With r2SCAN, we obtain for a neutral vacancy on the O sublattice (VO) (site 8 of 8) in ordered Sr0.25Ca0.75SnO3 (Pm) (pure-element reservoirs, 40-atom supercell) an E_f of 4.82 eV.

Calculations on a neutral V vacancy in VNi6Si (P4/mmm) (32-atom cell, from the pure elements) with PBEsol yield an E_f of 1.93 eV.